Computed values

According to transition-state theory on r2SCAN+rVV10, a lone Ru adatom on the Pd-alloyed Ta(110) surface, with Pd in 25% of top-layer sites (remark: not checked against measurements; the added element's arrangement is assumed; the prefactor is assumed, and may be tenfold off) has a k$_{ex}$ per path, adatom ↔ surface atom (T = 25 °C) of 0.0081 s⁻¹, a k$_{ex}$ per path, adatom ↔ surface atom (T = 100 °C) of 6.6 s⁻¹, a k$_{ex}$ per path, adatom ↔ surface atom (T = 250 °C) of 14000 s⁻¹ and a k$_{ex}$ per path, adatom ↔ surface atom (T = 400 °C) of 930000 s⁻¹.

According to rev-vdW-DF2 on r2SCAN+rVV10 geometries, a single chlorine atom on a perfect, unsupported hexagonal SiO$_2$ double layer (where it lands) has a net spin moment of 1 μB.

At the r2SCAN+rVV10 level, the etch step (*O)2SiF2 + Cl2(g) → (*O)SiClF2 + *OCl (Cl2 breaking the Si-O back bond) on α-quartz SiO$_2$(0001) surface with 9.7 geminal OH groups per nm² (1.44 nm² cell) (remark: charges from the smooth valence density) shows a Bader charge of the reacting O atom at the transition state of -1.13 e and a Bader charge of the reacting Si atom at the transition state of 3.19 e.

At the PBEsol ΔSCF on HSE06 geometries level, a C atom (bonded to 2 H at 1.08 to 1.10 Å and 2 Si at 1.94 to 1.98 Å; bonded to the added H; 0.7 Å into the amorphous SiO2 from the interface at the Si face (0001) of 4H-SiC) at interstitial H (charge +1; 1.6 Å into the amorphous SiO2 from the interface at the Si face (0001) of 4H-SiC) in a stack of 4H-SiC substrate with its polar faces covered by nitrided SiO$_2$ (remark: atoms' shifts narrowly missed their lab check; one small model of the interface; includes this model's interface dipole) shows a C 1s binding energy shift with respect to the average in the interior of defect-free 4H-SiC of 0.74 eV, a carbon 1s chemical shift excluding final-state screening, referred to the average photoemission line inside the defect-free SiC (4H polytype) of 0.44 eV and a total minus initial-state C 1s core-level shift, both referenced to the mean line inside defect-free 4H-SiC of 0.30 eV.

According to PBEsol ΔSCF on r2SCAN+rVV10 geometries, an As atom (bonded to 3 Cu of the surface) of reacted AsCl3 (split into As (on Cu) and 3 × Cl (on Cu)) on pristine Cu(111) (coverage 1.14 per nm²) (remark: not checked against measurements; other products may be lower) has an As 3d5/2 binding energy shift relative to As bonded to 3 Cl in gas-phase AsCl$_3$, with the work function of the adsorbate-free surface added of -6.16 eV.

According to ωB97M-V/SMD//B3LYP-D4, Sn–O bond cleavage in Sn(OH)$_3$-OSn(OH)$_3$ (SnO$_2$ cluster model) by two HF molecules in aqueous solution (3 further explicit waters, etchant at 1 mol/L, its parts already together, a path on which the metal first binds the new group) (remark: this method missed its lab check; the change with temperature is unreliable; the metal has fewer neighbors than in many solids, so may react far more easily than its film; the metal may hold too few waters; ωB97M-V's barriers on metals are below measured ones; forms with a further bridge, which can be much lower, were left out) has a Δ‡G at 80 °C (greatest increase from the reactants or any preceding local minimum) of 64.1 kJ/mol and a log10 k (Eyring, per bond, k in s⁻¹, 80 °C, 1 M preassociated etchant) of 3.4.

At the rev-vdW-DF2 level, Br in place of one Co atom in the top plane of the ferromagnetic Co(0001) surface (Br relaxes off the site) shows a height of Br relative to the top atomic plane of the clean surface of 1.54 Å, an off-site displacement of Br of 1.68 Å, a r(Br–nearest Co) of 2.41 Å, a Bader effective charge of Br of -0.42 e, a change in the slab's magnetic moment of -1.1 μB and a maximum relaxation distance of any host atom of 0.08 Å.

According to transition-state theory on optB88-vdW//r2SCAN+rVV10, the reaction Ru(EtCp)(dmpd) → C14H19Ru* + H* (by C-H scission; Ru(EtCp)(dmpd) = (2,4-dimethylpentadienyl)(ethylcyclopentadienyl)ruthenium) at a full inhibitor layer of trimethoxy(propyl)silane (bound by Si(nPr)(OMe)3 → SiC6H15O3* + ½ H2; 1.9 per nm²), less one molecule per cell, on bare Ru(0001) surface (1.57 nm² cell, gas at 10 Pa) (remark: not checked against measurements; assumes that the H is carried off; with estimated vibrations) has a log10 of the net rate per site in s⁻¹ at 150 °C, ignoring competing reactions of 4.2, a log10 of the net rate per site in s⁻¹ at 250 °C, ignoring competing reactions of 4.1 and a log10 of the net rate per site in s⁻¹ at 350 °C, ignoring competing reactions of 4.1.

According to r2SCAN+rVV10 with HSE06 band edges, the point defect Ta$_{i}$ in zinc-blende AlSb (in the growth that favours it most, with chemical potentials relative to the elements of -0.37 eV for Ta) (remark: a lower state may be missing; not checked against measurements) has an E$_{form}$ at the VBM (q = +2) of 2.14 eV, an E$_{form}$ at the VBM (q = +1) of 2.80 eV, an E$_{form}$ at the VBM (q = 0) of 3.86 eV, an E$_{form}$ at the VBM (q = -1) of 5.29 eV and a midgap formation energy of 3.68 eV.

At the DFT-r2SCAN level, an Ga atom inserted into amorphous WN (relaxed from the largest voids, mean over sites) (remark: a learned potential made the glass) shows a Q$_B$(Ga) at the TS of the lowest-E$_a$ hop of 0.76 e, a Bader volume of Ga at the saddle point of the lowest-barrier hop of 12.6 Å³, a magnetic moment of Ga at the saddle point of the jump with the lowest migration barrier of 0.0 μB and a NN distance of Ga (saddle point, lowest-barrier hop) of 2.05 Å.

According to RPBE//rev-vdW-DF2, C$_2$H$_4$ on the silicon-terminated IrSi(011) surface, Miller index referred to axes b < a < c (remark: the same calculation in rev-vdW-DF2 missed its lab check on binding energies) has an adsorption free energy in the harmonic approximation at 200 °C and 10 Pa of 0.80 eV, an adsorption free energy in the harmonic approximation at 300 °C and 10 Pa of 1.06 eV and an adsorption free energy in the harmonic approximation at 400 °C and 10 Pa of 1.31 eV.

At the HISS level, a regular B-N bond near the interface of h-BN on monolayer WSe2 (1.9 Å into the h-BN from interface 1, total charge 0, reaction: among the atoms of B-N + H2, a step that breaks H-H and forms B-H and N-H) (remark: one path at one site in one model; may include a change elsewhere in the stack; not checked against measurements) shows an E$_{FS}$ − E$_{IS}$ of 1.30 eV.

According to DFT-r2SCAN, the point defect Bi$_{Ta}$ in B-Ta$_2$O$_5$ has a minimum Bi–O interatomic distance in charge state -2 of 2.13 Å and a Bi off-site displacement, q = -2 of 0.13 Å.

At the r2SCAN+SOC + Boltzmann transport with a constant relaxation time level, LiLuSn (P63mc) (r2SCAN structure) (remark: the same calculation in r2SCAN missed its lab check on Hall coefficients for a constant mean free path; a component's sign depends on the scattering that is assumed) shows a low-field ordinary Hall constant at 295 K for a field applied along the a direction (positive if hole-like) of 3.02 ×10⁻¹⁰ m³/C, a low-field ordinary R$_H$ (295 K, H ∥ c) of 11.0 ×10⁻¹⁰ m³/C and an orientation-averaged normal Hall coefficient at 295 K (low field, negative for n-type conduction) of 5.68 ×10⁻¹⁰ m³/C.

According to transition-state theory on optB88-vdW//r2SCAN+rVV10, the reaction [C3H4F3S]* + MoO2Cl2 → Cl* + [C3H4F3S]MoO2Cl at a full inhibitor layer of CF3C2H4SH (bound by CF3C2H4SH + NH2* → C3H4SF3* + NH3; 3.4 per nm²) on amorphous Si3N4 with 4.3 NH2 and 4.3 NH per nm² (1.16 nm² cell, gas at 10 Pa) (remark: not checked against measurements; from a constrained structure, not a true saddle; its edge-sharing tetrahedra may be unusually reactive; one patch of a glass that a learned potential made; the slab has a lower form; the true top may be higher; with estimated vibrations) has an Arrhenius activation energy E$_a$ with the adsorbed state as initial state, T = 400 °C of 0.38 eV, a log10 of the rate constant from the adsorbed state in s⁻¹ at 400 °C of 9.5, a base-10 logarithm of the reverse rate coefficient in s⁻¹ at 400 °C of 9.1 and a log10 of the reaction probability per surface collision at 400 °C of -3.2.

At the PBE0-D3(BJ) level, gaseous LaCp3(py) (py: pyridine) shows a r$_{min}$(La–C), centre to ligand of 2.819 Å, a longest La-C bond length, centre to ligand of 2.866 Å, a coordination bond length La-N, central atom to ligand of 2.735 Å, an IAO charge on the central La of 1.08 e and a q$_{Bader}$(La), central atom of 1.90 e.

At the RPBE//rev-vdW-DF2 level, PH$_2$* -> PH* + H* on RhSi(011) with the MnP structure, Si-terminated, in the b < a < c setting (remark: not checked against measurements) shows a ΔE of reaction with adsorbates at infinite separation of -0.22 eV.

According to DFT-r2SCAN, cleavage along the (210) plane of NaCl (Fm$\bar{3}$m, no. 225) (cut between atomic planes 1.25 Å apart, with Na and Cl outermost on both sides) has an unrelaxed E$_{sep}$ (opening δ = 1.05 Å) of 0.362 J m⁻², an unrelaxed E$_{sep}$ (opening δ = 1.4 Å) of 0.469 J m⁻², an unrelaxed E$_{sep}$ (opening δ = 1.9 Å) of 0.574 J m⁻², an unrelaxed E$_{sep}$ (opening δ = 2.6 Å) of 0.653 J m⁻², an unrelaxed E$_{sep}$ (opening δ = 3.6 Å) of 0.696 J m⁻² and an ideal work of separation (rigid, fully separated) of 0.713 J m⁻².

At the DFT-PBEsol level, the Σ51 (117)[1-10] symmetric tilt grain boundary in fcc Au (remark: not checked against measurements) shows a work of separation, W$_{sep}$ of 1.96 J m⁻².

According to rev-vdW-DF2 with HSE06 band edges, the point defect B$_{N}$ in GaAl$_7$N$_8$ (Cm, no. 8) (an ordered alloy, on the 4b site with 3 Al + 1 Ga neighbours at a mean 1.90 Å, with the pure elements as reservoirs) (remark: not checked against measurements) has a midgap formation energy of 6.78 eV and a favored charge state for the Fermi level at the gap center of 0.00 e.

According to DFT-r2SCAN, wurtzite AlN with Y on 16.7% of the cation sites ((0001) film at 0% biaxial strain, one quasi-random Al40Y8N48 cell) (remark: the same calculation in r2SCAN+rVV10 missed its lab check) has a thickness-extensional coupling factor squared, k_t² of 9.3 %.

According to ωB97M-V/SMD//B3LYP-D4, HF attack on the phosphosilicate glass (PSG) model cluster SiF$_3$-OPO(OH)$_2$ in water with rupture of the Si–O bond (3 further explicit waters, etchant at 1 mol/L, associative path) (remark: this method missed its lab check) has an electronic energy of the reactant complex relative to the isolated reactants of -63.5 kJ/mol, a ΔE$_{el}$(separated reactants → TS1, Si–F formation + H transfer) of -55.9 kJ/mol, an electronic energy of the first intermediate (adduct) relative to the separated reactants of -113.0 kJ/mol, a ΔE‡_elec (separated reactants → TS2, Si–O bond formation) of -97.1 kJ/mol, an electronic energy of the second reaction intermediate (adduct) measured from the reactants at infinite separation of -131.2 kJ/mol and an electronic energy ΔE of the third TS (transfer of H) measured from the isolated reactants of -87.9 kJ/mol.

According to RPBE//rev-vdW-DF2, the elementary step CHCHCHCHC* → CCHCHCHC* + H* on the Al-terminated (110) surface of γ-TiAl has an activation energy from the adsorbed reactant of 0.38 eV.

According to LAK on r2SCAN geometries, an O atom (bonded to 3 In and 1 Zn at 2.05 to 2.18 Å) in amorphous phase of In-Ga-Zn-O with 5:1:6 cation stoichiometry (defect-free, quenched sample 1) (remark: such values missed their lab check; a learned potential made the glass) has a C_Q (e²qQ/h) of ¹⁷O of -1.67 MHz.